tetragonal TiNiSi2 (No. 123), -1.5% biaxial strain in the (110) plane by PET-OMAD-S (machine-learned potential) -> energy relative to the unstrained structure 5.620 meV/atom, average in-plane stress (tensile positive) -4.948 GPa
anatase-type SnO2 by DFT-PBEsol -> lowest zone-centre optic mode frequency (negative when imaginary) 142.7 cm^-1, orientationally averaged electronic relative permittivity εr,∞ 4.188, long-wavelength index of refraction (isotropic average) 2.046; vs measured: SnO2 (rutile, P42/mnm): electronic permittivity = 4; SnO2 (tetragonal, P42/mnm): refractive index = 1.997 (293 K)
ZrN (Fm-3m), on the lattice of NbN by revPBE -> DOS near EF (about ±0.2 eV) 0.300 states/eV per atom, average Fermi velocity 10.97 10⁵ m/s
trigonal ordered Ga0.5Al0.5N (No. 156), P3m1 order with 33% unlike pairs by DFT-PBEsol -> average volume per atom 10.9 Å3/atom
monoclinic HfCrO5 (No. 6) by DFT-PBE (remark: doubtful) -> D_calc 5.837 g cm⁻³, ⟨dNN⟩ 1.807 Å, lattice parameter a 3.951 Å, lattice constant b 3.607 Å, c-axis lattice parameter 6.269 Å, β (conventional cell) 98.51 degrees
rhombohedral ordered InGa0.5Al0.5S3 (No. 146) by PBE+D3(BJ) -> directionally averaged hole effective mass (harmonic mean) 0.687 m_0
InBr3, 2D form by BLYP -> ionization potential (IP) 6.88 eV
Pt2RuNiSi4 (Pm), at 12 GPa by LAK -> DOS near EF (about ±0.2 eV) 0.284 states/eV per atom
tetragonal ordered ZnSe0.8Te0.2 (No. 119), +1.5% shear strain between [110] and [001] by DFT-PBEsol -> conduction-band effective mass 0.09 m_0
Cu2O (Pn-3m), +0.8% biaxial strain in the (001) plane by GW (G₀W₀@PBE) -> computed band-gap energy 1.16 eV; vs measured: unstrained Cu2O (Pn-3m): band gap = 2.1 eV (298 K)
rhombohedral ScBi2FeO6 (No. 146) by r2SCAN+rVV10 (remark: not the ground state; doubtful: it includes the strain energy of another functional's geometry) -> formation energy per atom -2.05 eV per atom
Hf2SnSiO8 (I-4m2), -1.5% biaxial strain in the (001) plane by DFT (LDA) -> conduction-band effective mass 0.59 m_0
cubic Li2CdSn (No. 225) by DFT-r2SCAN -> average volume per atom 18.7 Å3/atom
YSc2InN4 (I-4m2), +1.6% uniaxial strain along [110], other dimensions held by PET-OMat-S (machine-learned potential) -> energy relative to the unstrained structure 3.148 meV/atom, uniaxial stress σ (positive in tension) 4.899 GPa
rhombohedral ordered PtSSe0.25Te0.75 (No. 160) by PET-MAD-S 1.6 (machine-learned potential) -> bulk modulus K 47 GPa
trigonal In2AlP3 (No. 156), +1.6% uniaxial strain along [0001] by PET-MAD-S 1.6+D3(BJ) (machine-learned potential) -> average volume per atom 23.8 Å3/atom
kalsilite (KAlSiO4) (No. 173), -1% biaxial strain in the (11-20) plane by DFT-PBEsol -> directionally averaged hole effective mass (harmonic mean) 1.967 m_0, energy relative to the unstrained structure 1.664 meV/atom, average in-plane stress (tensile positive) -1.617 GPa
monoclinic ordered GeS0.5Te0.5 (No. 6), +0.8% biaxial strain in the (001) plane by PET-OMat-S (machine-learned potential) (remark: without LO-TO splitting) -> highest optical phonon frequency at Γ 259 cm^-1
orthorhombic AuPb2Sn2 (No. 37) by rev-vdW-DF2 -> formation energy per atom -0.02 eV per atom
hexagonal Ti5FeSn3 (No. 193) by DFT-PBE -> average volume per atom 17.9 Å3/atom
Ti2PbC MAX phase, -1.5% biaxial strain in the (0001) plane by optB88-vdW -> DOS near EF (about ±0.2 eV) 0.527 states/eV per atom
ScInO3 (R3c) by GW (G₀W₀@PBE) -> computed band-gap energy 4.00 eV
orthorhombic SrHfO3 (No. 74), +1% uniaxial strain along [100] by DFT-PBEsol -> computed band-gap energy 3.96 eV; vs measured: unstrained SrHfO3 (cubic perovskite, Pm-3m): band gap = 6.1 eV
monoclinic ordered Ga0.75Al0.25N (No. 6), at 4 GPa by DFT-r2SCAN -> conduction-band effective mass 0.23 m_0